Simulation summary

1. reaction Al(CH3CH(CH2)CH3)(EtCp)* → Al(CH3CH(CH2)CH3)* + (EtCp)* on Al/Ir-terminated IrAl(110): harmonic transition-state theory on rev-vdW-DF2 (remark: this method missed its lab check on barriers) log10 of the forward rate constant in s⁻¹ (200 °C) 10.4, log10 of the forward rate constant in s⁻¹ (300 °C) 11.0, log10 of the forward rate constant in s⁻¹ (400 °C) 11.3, log10 of the backward rate constant in s⁻¹ (300 °C, per site at unit coverages) 9.8
2. epitaxial Fe strained to the in-plane lattice of Cu(100): r2SCAN+rVV10 (remark: this method missed its lab check on wetting) energy per atom to add monolayer 1 from the unstrained bulk metal (negative if it wets) 0.52 eV, energy per atom to add monolayer 2 from the unstrained bulk metal -0.04 eV, energy per atom to add monolayer 3 from the unstrained bulk metal 0.12 eV, change in surface energy from the first monolayer, against the bulk metal 1.32 J/m², binding energy per atom of the first monolayer against free atoms (positive if bound) 4.36 eV, energy per atom to bury the first monolayer under the substrate's top layer -0.20 eV
3. tetragonal Ti2N (space group #136), O_i diffusion, ∥ [001] (fastest axis), P_O2 = 1 bar, hypothetical dilute solid solution with no compound formed: RPBE + harmonic transition-state theory on rescaled r2SCAN geometries and vibrations (remark: not checked against measurements; one saddle of the network is mostly a move of host atoms, with an assumed prefactor; beyond the dilute limit, so only a formal value) log10 of the permeability in atoms/(m s) (100 °C) 58.2, log10 of the permeability in atoms/(m s) (400 °C) 40.0, log10 of the permeability in atoms/(m s) (800 °C) 31.6
4. clean Si(001)-2×1, strained by −3.0% in its plane, reaction Sb (adatom) + Si (top layer) → Sb (top layer) + Si (adatom) (incorporation of an adatom), 2.22 nm² cell: RPBE//r2SCAN+rVV10 (remark: not checked against measurements) incorporation energy (negative if favourable) -0.25 eV
5. freestanding HfO2 membrane with (101) faces and 8 cation layers, derived from the polar oIII polymorph (Pca2_1), polar axis c, in-plane lattice relaxed, with areas as cut, with 1 × (OH⁻ added on the positive face and H⁺ added on the negative face) per 36 Å² cell: LDA on r2SCAN+rVV10 geometries (remark: not checked against measurements) surface energy (mean of both faces, relative to the crystal and free H2O at 0 K) 1.3 J/m², energy relative to the bulk monoclinic (P21/c) phase and free H2O at 0 K 411.5 meV per cation, energy of the crystal that it was cut from relative to the bulk monoclinic (P21/c) phase 48.6 meV per cation
6. α-cristobalite SiO2(101) with 4.9 single silanols per nm², band of the Si-O stretch of O bonded to Hf and Si (mixed with the bend of OH bonded to Hf and Si; one mode per cell) at the reacting site after the step O-HfCl3* + N2H4 → O-HfCl2(NHNH2)* + HCl (earlier: HfCl4 binds at O-H and loses Cl as HCl), 1.6 nm² cell: DFT-PBEsol (remark: such values missed their lab check in r2SCAN+rVV10; the product may have lower forms) harmonic wavenumber 1016 cm-1
7. orthorhombic LaZn4 (space group #63), crystal structure from r2SCAN, cell edges c, a, b in order of increasing length: r2SCAN + Boltzmann transport with a constant relaxation time (remark: this method missed its lab check on Hall coefficients for a constant mean free path) ordinary weak-field Hall coefficient at 295 K (negative if electron-like) (field along a) 2.96 ×10⁻¹⁰ m³/C, ordinary weak-field Hall coefficient at 295 K (negative if electron-like) (field along b) -3.11 ×10⁻¹⁰ m³/C, ordinary weak-field Hall coefficient at 295 K (negative if electron-like) (field along c) -2.12 ×10⁻¹⁰ m³/C, ordinary weak-field Hall coefficient at 295 K (negative if electron-like) (averaged over directions) -0.755 ×10⁻¹⁰ m³/C
8. Al(CH3)F2 adsorbate on the Al/Co-terminated CoAl(110) facet: rev-vdW-DF2 (remark: this method missed its lab check; some starts fell apart, so it may be short-lived) adsorption energy (negative if bound) -1.67 eV, formation energy (against Al(s), CH4(g), HF(g) and H2(g)) -3.73 eV